We ran r2SCAN+rVV10 on a single tin adatom at a close-packed step of Ir(100) and found that its energy change for attachment to the step from the lower terrace, relative to the terrace site is -0.169 eV.
When a single Co adatom at a B step (with a triangular microfacet) of Au(111) is calculated with DFT (PBEsol), the energy change for attachment to the step from the lower terrace, relative to the terrace site is -0.811 eV.
When one Ir adatom at the triangular-microfaceted B step of the Os(0001) surface is calculated with DFT (PBEsol), the energy change for attachment to the step from the lower terrace, relative to the terrace site is -0.843 eV.
When an isolated Cu adatom at the A step of stepped Zn(0001) (square microfacet) is calculated with r2SCAN+rVV10 (remark: the adatom is metastable, as it's lower once it enters or rearranges the surface), the energy change for attachment to the step from the lower terrace, relative to the terrace site is -1.155 eV.